Calculations on In$_2$GaAlP$_3$Sb [Cm] (+2% biaxial strain in (001), no Poisson relaxation) with HSE06 yield a lowest optical phonon frequency at Γ (imaginary shown as negative) of 66.26 cm⁻¹.

Calculations on CoNi$_2$Ga [P4/mmm] (cell parameters taken from PtNi$_2$Ga) with GGA-PBEsol yield a lowest optical phonon frequency at Γ (imaginary shown as negative) of 122.2 cm⁻¹.

With GFN1-xTB (tight binding), we obtain for Al$_2$InP$_3$ [P6$_3$22] a lowest optical phonon frequency at Γ (imaginary shown as negative) of 79.18 cm⁻¹.

Calculations on Ba$_4$Zn$_3$AgGe$_4$ [I$\bar{4}$2m] with r²SCAN yield a lowest optical phonon frequency at Γ (imaginary shown as negative) of 41.53 cm⁻¹.

With PET-OMat-S (machine-learned potential), we obtain for Ti$_6$PdPt [Pm$\bar{3}$] a lowest optical phonon frequency at Γ (imaginary shown as negative) of 121.7 cm⁻¹.

Calculations on Hf$_2$WN$_3$ [Immm] with PET-OMat-S (machine-learned potential) yield a lowest optical phonon frequency at Γ (imaginary shown as negative) of -137.9 cm⁻¹.

With r²SCAN, we obtain for Zr2SnN [R-3m] a lowest optical phonon frequency at Γ (imaginary shown as negative) of 87.16 cm⁻¹.

Calculations on Cd2Zn2S3Se [R3m] with Stillinger-Weber (force field) yield a lowest optical phonon frequency at Γ (imaginary shown as negative) of 63.05 cm⁻¹.

Calculations on LiRuF$_6$ [R$\bar{3}$] with r²SCAN yield a lowest optical phonon frequency at Γ (imaginary shown as negative) of 102.8 cm⁻¹.

Calculations on SnZnSe2 [P63mc] with rVV10 yield a lowest optical phonon frequency at Γ (imaginary shown as negative) of 20.73 cm⁻¹.

Calculations on Lu$_2$AsBi [R$\bar{3}$m] with HSE06 yield a lowest optical phonon frequency at Γ (imaginary shown as negative) of 83.83 cm⁻¹.

With SevenNet-l3i5 (machine-learned potential), we obtain for Al2B3P4Sb [R3m] a lowest optical phonon frequency at Γ (imaginary shown as negative) of 74.05 cm⁻¹.